| Formula | Space group | System | Method | Remark | Result |
|---|---|---|---|---|---|
| Ru(0001) (clean surface) | - | reaction HfI4 → HfI3* + I* at a full inhibitor layer of ethanol (bound by EtOH → C2H5O* + ½ H2; 5.7 per nm²), lateral cell area: 1.57 nm² | rev-vdW-DF2//r2SCAN+rVV10 | not checked against measurements; a product has no bond to the surface, and might desorb; includes a rearrangement of the surface; other bonds change too; the inhibitors move aside, over an unknown barrier | reaction energy (from the separated reactants to the adsorbed products) -3.54 eV |
| gaseous SiHF | - | name: fluorosilylene | ωB97X-D3(BJ) | - | Hirshfeld charge on the Si atom 0.32 e; Hirshfeld charge on the H atom -0.11 e; Hirshfeld charge on the F atom -0.21 e |
| TaN | P-6m2 | WC-type structure, in tension along [2-1-10], other stresses relaxed | DFT-r2SCAN | - | volume change (at 1% tensile strain) 0.6 %; volume change (at 2.5% tensile strain) 1.5 %; volume change (at 5% tensile strain) 3.0 %; volume change (at 7.5% tensile strain) 4.5 %; volume change (at 10% tensile strain) 6.0 %; volume change (at 12.5% tensile strain) 7.5 % |
| gas-phase reaction Nb(NtBu)(NEt2)3 → Nb(NtBu)(NHEt)(NEt2)2 + C2H4 | - | - | PBE0-D3(BJ) | - | magnitude of the transition state's imaginary frequency 997 cm-1; C-H distance in the transition state (breaking bond) 1.707 Å; N-C distance in the transition state (breaking bond) 1.534 Å; N-H distance in the transition state (forming bond) 1.153 Å |
| amorphous SiO2 with 4.1 OH/nm² | - | full inhibitor layer of butanoic acid (bound by nPrCOOH + OH* → C4H7O2* + H2O), supercell area 1.45 nm², surface density 3.4 molecules per nm² | r2SCAN+rVV10 | one patch of a glass that a learned potential made; the slab has a lower form | diameter of the widest opening once the most weakly held molecule is removed 3.6 Å; fraction of the surface covered by the molecules' van der Waals spheres 0.82; diameter of the widest opening 2.8 Å; mean height of the molecules' top atoms above the surface 3.8 Å |
| amorphous Al2O3 with 7.2 OH groups/nm² | - | surface O atom (bonded to H and 2 Al; donating an H bond to O; 2.5 Å below the adsorbate-free surface's top heavy atom) beside intact adsorbed SiHCl3, 0.90 nm⁻² coverage | r2SCAN+rVV10 | one small patch, and a learned potential made the glass; the surface is metastable, as it has a lower form; at best metastable, as a reacted form is lower; a bond of the surface opens | bond length O-H 1.01 Å; shortest bond length O-Al 1.79 Å; longest bond length O-Al 1.80 Å; hydrogen-bond length from H to its acceptor (donated to O) 1.62 Å |
| amorphous Al2O3 sandwiched between Mo(110) electrodes with 6.2 additional O atoms/nm² | - | Mo atom (bonded to 3 O at 2.21 to 2.30 Å and 7 Mo at 2.60 to 3.25 Å; in the electrode's outer plane) in a stack | r2SCAN ΔSCF | atoms' shifts narrowly missed their lab check; one small model of the interface; the stack has a lower, rebuilt form | core-level Mo 3d5/2 binding energy (from the Fermi level, calibrated to one measured line) 228.30 eV; core-level Mo 3d binding-energy shift (relative to the mean line inside the electrode) 0.23 eV |
| N in place of O at the 180° domain wall on (010) in polar orthorhombic (Pca21) HfO2 | - | with the tetragonal pattern kept and the polar layers in register, charge -1, defect at (0.25, 0.75, 0.25) of the non-polar parent's cell, 3-fold O site, one defect per 53 Å² of wall | HSE06 on r2SCAN+rVV10 geometries | not checked against measurements; the wall is held partway through a step, so it depends on the defects' spacing; uncorrected for its images' field, which can attract the wall | binding energy to the wall (positive if they attract) 0.171 eV |